Computed values

SrCaCdBiAs (Cmc2_1) / r2SCAN+rVV10 / mean Sr Bader volume: 21.5 Å³ / mean Ca Bader volume: 14.6 Å³ / mean Cd Bader volume: 24.2 Å³ / mean Bi Bader volume: 48.9 Å³ / mean As Bader volume: 37.1 Å³
TlClO4 (Pnma) / r2SCAN shifted to the HSE06 gap / index of refraction along a at a wavelength of 589 nm: 1.76 / n_b(589 nm): 1.75 / refractive index at 589 nm for light polarized along c: 1.76 [observed: refractive index 1.6445 (at 589 nm, middle principal value), refractive index 1.6427 (at 589 nm, least principal value)]